{"compound": "GaNbCo2", "space_group": "Fm-3m", "method": "r2SCAN+rVV10", "energy difference ΔE = E(AFM) − E(FM) with both states in the same structure [meV per magnetic atom]": 126.2, "Δ(E_AFM − EFM) per +1% volumetric strain [meV per magnetic atom]": -3.15, "FM/AFM ratio of local magnetic moment magnitudes": 0.91, "excess volume ΔV/V of the FM configuration over the antiparallel configuration [%]": -0.93}